ZrC (space group Fm-3m), tungsten substituting for zirconium | r²SCAN (remark: not checked against measurements) | heat of solution of tungsten (references: bulk W and bulk Zr): 1.89 eV
Ru2Al3 (space group I4/mmm), V_Al–C complex, C–vacancy complex on the most favourable inequivalent Al site, first shell 4 Ru and 1 Al, with vacancy formation, C drawn from diamond, Al reservoir the pure element | r²SCAN+rVV10 on rescaled r²SCAN geometries (remark: not checked against measurements) | solution energy without ZPE correction: 2.79 eV
antiferrodistortive SrTiO3, silver substituting for titanium, charge -2, spin 1/2, about Ci symmetry, nucleus: O with 1 Ti at 1.76 Å, 1 Ag at 2.24 Å and 3 Sr at 2.50 to 3.01 Å, 2.24 Å from the atom with the most spin, mean of 2 alike | PBEsol on HSE06 geometries (remark: some of the distortion may be the host's own) | ¹⁷O A_iso: -4.53 MHz | axial component of the ¹⁷O hyperfine tensor, (A∥ − A_iso)/2: -2.75 MHz | ¹⁷O quadrupole coupling constant: -1.22 MHz | local spin population from Voronoi analysis: 0.013 electrons
bare α-Al2O3 (0001) substrate, Si atom (in C2H6ClSi; bonded to 2 C and Cl, and to O of the surface) of reacted SiMe2Cl2 (split into C2H6ClSi (on O) and Cl (on Al)), surface coverage 0.73 nm⁻² | r²SCAN+rVV10 (remark: other products may be lower) | shortest Si–C bond: 1.83 Å | d_max(Si–C): 1.88 Å | silicon–chlorine bond length: 2.09 Å | distance from adsorbate Si to the bonded surface O atom: 1.69 Å | height z (z = 0 at the top heavy atom of the adsorbate-free surface): 1.8 Å
diamond cubic Si, antimony on a lattice site neighboring nitrogen in an interstitial position, most stable configuration of each charge state | DD-r²SCAN | minimum principal component of the elastic dipole tensor, charge state +1, Fermi level at the valence band maximum (positive for expansion): 0.6 eV | intermediate principal value of the elastic dipole tensor (positive = expansive) for charge state +1, Fermi level at the VBM: 11.3 eV | maximum eigenvalue of the elastic dipole tensor Pij for q = +1 and EF = E_VBM (positive = expansive): 20.3 eV
near-interface C dangling bond backed by three Si, SiO2 on the polar faces of 4H-SiC, model 3, 0.8 Å into the 4H-SiC from interface 2, the C face, (000-1), of 4H-SiC against SiO2, total charge +1, reaction: C-H + H on an anion → bare C + H2 | HSE (remark: one path at one site in one model; an end point may not be fully relaxed; this method missed its lab check) | ETS − EIS: 2.51 eV | reverse reaction barrier: 0.20 eV | energy change of the reaction (products minus reactants): 2.30 eV
am-Ta2O5 with a surface OH concentration of 4.7 per nm², surface O atom (bonded to 2 Ta, and to Ta of the adsorbate; 2.0 Å below the adsorbate-free surface's top heavy atom) beside the adsorbed product of the step O-H* + O-TaCl4* → (O)2TaCl3* + HCl (earlier: TaCl5 binds at O-H and loses Cl as HCl), surface coverage 0.79 nm⁻² | r²SCAN ΔSCF on r²SCAN+rVV10 geometries (remark: its lab check passed, but had no case like this; one small patch, and a learned potential made the glass; the surface is metastable, as it has a lower form; the product may have lower forms) | O 1s binding energy (referenced to the vacuum level of the adsorbate-free surface, calibrated to one measured line): 534.77 eV | binding energy offset of the oxygen 1s photoemission peak from the substrate's own peak: -0.46 eV | ΔBE_initial(O 1s) vs. substrate peak: -0.48 eV | final-state relaxation term in BE(O 1s) − BE(substrate O 1s): 0.02 eV
indium zinc oxide (amorphous, 1 In per 5 Zn), O atom (bonded to 4 Zn; 2.88 Å from the defect) at an O vacancy holding two H (charge +2; as one H on metal and a hydroxyl; the missing O was bonded to 4 Zn; nearest metals Zn at 1.7 Å, Zn at 2.0 Å, Zn at 2.2 Å, Zn at 2.6 Å and In at 3.1 Å) | r²SCAN (remark: such values missed their lab check; a learned potential made the glass; includes a lasting rearrangement of the glass) | NQCC C_Q for ¹⁷O: 3.90 MHz | asymmetry ηQ of the quadrupole coupling tensor: 0.26
wurtzite GaN (space group P63mc), Bi on Ga's site, charge +2, no free-carrier scattering, averaged over directions | PBEsol (partly with r²SCAN force constants) + T-matrix and Boltzmann transport (remark: the same calculation in r2SCAN missed its lab check on dopants that give free carriers; the defect's scattering is probably a little low; from a small supercell, whose images affect the defect strongly) | phononic thermal conductivity at 300 K with 1 × 10¹⁷ defects per cubic centimeter: 224 W/m-K | κL at 300 K with 1 × 10¹⁸ defects/cm³: 216 W/m-K | κ_lat(300 K) at a defect concentration of 1×10¹⁹ cm⁻³: 176 W/m-K | phononic thermal conductivity at 300 K with 1 × 10²⁰ defects per cubic centimeter: 86.8 W/m-K | 300 K lattice thermal conductivity at a defect density of 1E21 cm-3: 27.5 W/m-K
O interstitial near the amorphous ZrO2/amorphous Al2O3 interface, 5.3 Å into a-ZrO2 from interface 1, 3 Zr neighbours at q = +2, 3 Zr neighbours at q = -2, EF = E_VBM(a-ZrO2), vs. O2 molecules | HSE (remark: one site in one model; not converged with the cell's size; its depth differs with its charge; not checked against measurements) | E^f (q = -2): 4.37 eV
argutite (GeO2), hydrogen in an interstitial position, defects of charge +1, no scattering by free electrons or holes, mean over crystal directions | HSE06 (partly with r²SCAN force constants) + T-matrix and Boltzmann transport (remark: the same calculation in r2SCAN missed its lab check on dopants that give free carriers; the defect's scattering is probably a little low) | defect concentration at which κ_latt(300 K) is 10% below its defect-free value: 1.4e+20 cm^-3
acetylacetone (enol) adsorbed on 4H-SiC(000-1), with one H on each top C atom, undissociated, 1.02 molecules/nm² | rev-vdW-DF2//r²SCAN+rVV10 (remark: not checked against measurements) | adsorption energy, defined as E(adsorbate/surface) − E(surface) − E(free adsorbate): -0.46 eV
silicon vacancy defect on the (112) surface (Si termination) of C11b-structured WSi2, most stable of the surface-atom displacements tried in the original surface cell | PBEsol + transition-state theory with r²SCAN vibrations (remark: the same calculation in r2SCAN missed its lab check on pure metals' adatoms; may depend on the cell's size; this form of the face wouldn't be stable in equilibrium; may not be converged with the cell's size) | log10 of the mass-transfer surface diffusivity δs·Ds in cm^3/s across [11-1] at 100 °C, stoichiometric composition: -25.5 | log10 of the mass-transfer surface diffusivity δs·Ds in cm^3/s across [11-1] at 300 °C, stoichiometric composition: -20.1 | log10 of the mass-transfer surface diffusivity δs·Ds in cm^3/s across [11-1] at 400 °C, stoichiometric composition: -18.6
amorphous oxide with a metal composition of In:Ga:Zn = 4:1:1, Zn atom (neighbours O at 1.94, 1.94, 2.00 and 2.11 Å; nearest metal In at 2.97 Å), sample 6, generated by quenching, no defect introduced | r²SCAN (remark: not checked against measurements; a learned potential made the glass) | initial-state Zn 1s core-level binding energy shift relative to the Zn average in the defect-free film: 0.22 eV
bare rutile TiO2(110), ordered monolayer of the thiol C11H25NS (R-SH → RS* + H*, R = 11-aminoundecyl, H* on a surface anion) | r²SCAN+rVV10 on rev-vdW-DF2 geometries (remark: not checked against measurements; sensitive to the slab's thickness; a small difference, which magnifies errors; at one density or more, not every molecule is bonded to the surface; at one density or more, protons moved, so the layer isn't quite the equation's product) | grafting energy per additional molecule between grafting densities of 3.49 and 5.23 nm⁻² (negative = favourable): -1.2 eV
Mo (space group Im-3m), isolated 2.9 nm thick (110) slab, slab of 13 atomic layers, ordered F adlayer (7.1 atoms/nm²) on the top surface | r²SCAN | density of states at the Fermi energy per conductor atom: 0.605 states/(eV atom)
α-quartz SiO2(0001) with 9.7 geminal silanols per nm² and an OH-for-F exchange density of 6.3 nm⁻², one impact of a neutral 25 eV Ar atom, perpendicular impact aimed 0.42 Å off the topmost F and 1.70 Å off H 0.1 Å under the top, slab held at 0 K, depths counted downward from the highest host atom, negative above it | r²SCAN molecular dynamics (remark: one trajectory, not a mean) | depth of the projectile at t = 71.2 fs: 0.16 Å | depth of the projectile at t = 111.7 fs: 0.21 Å | depth of the projectile at t = 152.2 fs: -0.09 Å | depth of the projectile at t = 233.2 fs: -1.04 Å | depth of the projectile at t = 273.7 fs: -1.57 Å
silicon on Co sites in the B20 CoSi(001) / Ti-terminated TiN(111) coincidence interface, 1 antisite/1.15 nm², 6:15 surface-cell match, twist angle 0°, strain in TiN of 1.5% and -2.4% | GGA-PBEsol (remark: the same calculation in r2SCAN missed its lab check; an idealized interface, with no sites tried inside the TiN; the interface was relaxed in a higher electronic state; the conductor would break within itself first) | Rice–Wang cohesion change ΔW_sep per antisite atom on the TiN fracture surface (negative means embrittling, positive means strengthening): -0.57 eV
interstitial H near the interface of SiO2 on Si0.75Ge0.25(110) strained to Si, 0.2 Å into the Si0.75Ge0.25 from interface 1, bonded to 1 Si at charge +1, bonded to 1 Si at charge -1, Fermi level at the VBM of Si0.75Ge0.25, against H2 molecules | HISS (remark: one site in one model; not checked against measurements) | E^f (q = +1): 0.29 eV
Ta2N (space group P-31m), single additional Ga atom, kick-out configuration on an N site | r²SCAN | partial charge on gallium from Bader analysis: -1.17 e | magnetic moment on the Ga atom: 0 μB | V_rel: 18.3 Å3 | shortest Ga-Ta interatomic distance: 2.36 Å | shortest Ga-N interatomic distance: 2.68 Å
the aqueous cleavage of the Si-O bond of Si(CH2NH2)(OH)2-OSiH3 (a cluster model of a low-k film or a silane's monolayer) by HF with H3O⁺, 3 further explicit waters, etchant at 1 mol/L, its parts already together, associative path | ωB97M-V/C-PCM//B3LYP-D4 (remark: this method missed its lab check) | reactant-complex free energy at 25 °C, referenced to the free reactants: -56.4 kJ/mol | G(TS1) − G(separated reactants) for Si–F formation at 25 °C: -25.6 kJ/mol | ΔG for forming the first intermediate, an adduct, from the separate reactants at 25 °C: -49.2 kJ/mol | ΔG(IM2) relative to isolated reactants (adduct, T = 25 °C): -45.7 kJ/mol | free energy of the third transition state (Si-O bond breaking) with respect to the isolated reactants at 25 °C: -47.7 kJ/mol | Gibbs free energy change from the separated reactants to the product complex at 25 °C: -69.1 kJ/mol
hydroxylated (0001) surface of hexagonal La2O3 with 10.0 OH groups per nm², C atom (in C6H17N2OZr; bonded to 3 H and C; one of 2 alike) of the adsorbed product of the step O-Zr(NEtMe)3* + H2O → O-Zr(NEtMe)2(OH)* + HNEtMe (earlier: Zr(NEtMe)4 binds at O-H and loses NEtMe as HNEtMe), surface coverage 0.83 nm⁻² | HSE06 ΔSCF on r²SCAN+rVV10 geometries (remark: not checked against measurements; one of several forms of this termination; the surface is metastable, as it has a lower form; the product may have lower forms; a little less sure, as it converged slowly) | C 1s CLS referenced to C bonded to 3 H and C in the free Zr(NEtMe)4 molecule: -1.13 eV
cubic BN, sulfur substituting for nitrogen neighboring a boron vacancy, most stable configuration of each charge state | HSE (remark: not checked against measurements) | Ω_rel for q = -2 with EF at the valence-band maximum: 8.9 Å3 | relaxation volume at charge -2, Fermi level at the bottom of the conduction band: 7.9 Å3 | formation energy shift per percent of tensile biaxial (001) strain, q = -2, at EF = EV: -351 meV/% | strain sensitivity of the defect formation energy under [110] uniaxial tensile stress, signed minimum over orientations (q = -2, Fermi level at VBM): -232 meV/% | upper limit over orientations of the formation energy vs. tensile strain slope, uniaxial stress along [110], charge -2, Fermi energy at the valence band edge: -122 meV/%
rock-salt PbSe (space group Fm-3m), arsenic in an interstitial position | r²SCAN+rVV10 with HSE06 band edges (remark: a lower state may be missing; a charge may not be stable; a further charge may be stable; this method missed its lab check) | highest stable defect charge state: 3 e